Calculated properties

Calculations on tetragonal AgAlSiS4 (space group I-4, tetragonal) with PBE yield a density of 3.15 g/cm³, an energy above competing phases of 25 meV/atom and a cohesive energy of 3.96 eV/atom.

With r2SCAN, we obtain for orthorhombic ScRhAs (space group Pnma, orthorhombic) a density of 7.53 g/cm³, an energy above competing phases of 5 meV/atom, a cohesive energy of 5.32 eV/atom and a states at Fermi level of 0.73 per eV per atom.

With r2SCAN, we obtain for BaPbFe2O5 (space group C2) a density of 5.97 g/cm³ and a cohesive energy of 5.03 eV/atom.

Calculations on LuAgSe2 (space group I41md) with r2SCAN+rVV10 yield a density of 7.83 g/cm³, an energy above competing phases of 33 meV/atom and a cohesive energy of 4.60 eV/atom. As measured, LuAgSe2 (orthorhombic, AgErSe2 type, P212121) has a density of 7.64 g/cm³ (X-ray density).

Calculations on trigonal NaMgFeF6 (space group P-31c, trigonal) with r2SCAN+U yield a density of 3.49 g/cm³ and an energy above competing phases of 29 meV/atom.

With r2SCAN, we obtain for monoclinic NaIrSbO6 (space group P2/c, monoclinic) a density of 6.00 g/cm³ and a cohesive energy of 4.32 eV/atom.

With r2SCAN, we obtain for tetragonal BaMn2As2 (barium manganese arsenide) (space group I4/mmm, tetragonal) a density of 5.64 g/cm³, an energy above competing phases of -184 meV/atom and a cohesive energy of 3.84 eV/atom.

Calculations on Y2Be2O5 (space group Pc) with r2SCAN yield a density of 4.67 g/cm³, an energy above competing phases of 204 meV/atom and a cohesive energy of 6.61 eV/atom.

Calculations on trigonal YAuH2 (space group P3m1, trigonal) with PBE yield a density of 8.20 g/cm³, an energy above competing phases of 166 meV/atom, a cohesive energy of 3.43 eV/atom and a states at Fermi level of 0.04 per eV per atom.

Calculations on monoclinic Fe2O3 (diiron trioxide) (space group C2/m, monoclinic) with r2SCAN+U yield a density of 4.82 g/cm³. When Fe2O3 (R-3c) is measured, the density is 5.3 g/cm³ (native mineral).

Calculations on monoclinic CsCuO2 (space group C2/c, monoclinic) (non-spin-polarized) with r2SCAN+U yield a density of 4.32 g/cm³.

Calculations on Na2Si2O5 (space group Ccc2) with PBEsol yield a density of 2.43 g/cm³. In the lab, Na2Si2O5 (amorphous) shows a density of 2.486 g/cm³.

Calculations on GdNi8BeSi4 (space group I4/mcm) with r2SCAN yield a density of 7.53 g/cm³, a cohesive energy of 5.17 eV/atom and a states at Fermi level of 0.63 per eV per atom.

Calculations on triclinic Li2Ni3Co2O8 (space group P-1, triclinic) with r2SCAN+U yield a density of 5.35 g/cm³, an energy above competing phases of 69 meV/atom and a states at Fermi level of 0.21 per eV per atom.

With r2SCAN, we obtain for orthorhombic K2CuO2 (space group Immm, orthorhombic) a density of 3.49 g/cm³, an energy above competing phases of 107 meV/atom and a cohesive energy of 3.36 eV/atom.

With r2SCAN, we obtain for monoclinic Ca2FeN2 (space group C2/m, monoclinic) a density of 3.49 g/cm³, an energy above competing phases of -27 meV/atom and a cohesive energy of 4.58 eV/atom.

Calculations on monoclinic BaSrS4 (space group C2, monoclinic) with r2SCAN+rVV10 yield a density of 3.60 g/cm³, an energy above competing phases of 47 meV/atom and a cohesive energy of 4.41 eV/atom.

With r2SCAN, we obtain for CaRh2In (space group Fm-3m) a density of 8.49 g/cm³, an energy above competing phases of 47 meV/atom, a cohesive energy of 4.32 eV/atom and a states at Fermi level of 0.47 per eV per atom.

With PBE, we obtain for Hf3Ir2Pt13Sn2 (space group P2/m) a density of 18.65 g/cm³, an energy above competing phases of 27 meV/atom, a cohesive energy of 6.37 eV/atom and a states at Fermi level of 0.47 per eV per atom.

Calculations on monoclinic CsCo2F7 (space group P2/c, monoclinic) with r2SCAN+U yield a density of 4.29 g/cm³ and an energy above competing phases of 12 meV/atom.

Calculations on Heusler Co2ZnGe with r2SCAN yield a density of 9.22 g/cm³, a cohesive energy of 3.73 eV/atom and a states at Fermi level of 0.34 per eV per atom.

Calculations on trigonal Ni9Bi (space group P-3, trigonal) with r2SCAN yield a density of 9.41 g/cm³, an energy above competing phases of 87 meV/atom, a cohesive energy of 4.33 eV/atom and a states at Fermi level of 1.05 per eV per atom.

Calculations on Na2BeF4 (space group Fddd) with r2SCAN yield a density of 2.64 g/cm³, an energy above competing phases of 6 meV/atom and a cohesive energy of 4.60 eV/atom. In the lab, Na2BeF4 (Pnma) shows a density of 2.47 g/cm³.

Calculations on tetragonal LaNi2Ge2 (space group I4/mmm, tetragonal) with r2SCAN yield a density of 7.70 g/cm³, an energy above competing phases of -39 meV/atom, a cohesive energy of 4.90 eV/atom and a states at Fermi level of 0.79 per eV per atom.

With r2SCAN+rVV10, we obtain for Cs3Pb2Br7 (space group I4/mmm) a density of 4.50 g/cm³, an energy above competing phases of 31 meV/atom and a cohesive energy of 3.13 eV/atom.

With r2SCAN+D4, we obtain for monoclinic PNH3F (space group P21/c, monoclinic) a density of 1.69 g/cm³ and an energy above competing phases of 182 meV/atom.

With r2SCAN, we obtain for tetragonal Be3ReN4 (space group I-42m, tetragonal) a density of 6.29 g/cm³.

Calculations on cubic CmB6 (space group Pm-3m, cubic) with PBE yield a density of 7.44 g/cm³, a cohesive energy of 6.22 eV/atom and a states at Fermi level of 0.22 per eV per atom.

With r2SCAN, we obtain for monoclinic Cs13Fe2O5 (space group P2, monoclinic) a density of 2.60 g/cm³, an energy above competing phases of 34 meV/atom, a cohesive energy of 2.50 eV/atom and a states at Fermi level of 0.30 per eV per atom.

Calculations on cubic ScMg2Al (space group Fm-3m, cubic) with r2SCAN yield a density of 2.49 g/cm³, an energy above competing phases of 210 meV/atom, a cohesive energy of 2.79 eV/atom and a states at Fermi level of 0.36 per eV per atom.

With r2SCAN+rVV10, we obtain for tetragonal Na6CeO5 (space group I4mm, tetragonal) a density of 3.55 g/cm³, an energy above competing phases of 8 meV/atom and a cohesive energy of 4.15 eV/atom.

Calculations on 3R-tantalum carbosulfide with r2SCAN yield a density of 8.77 g/cm³, a cohesive energy of 6.95 eV/atom and a states at Fermi level of 0.27 per eV per atom.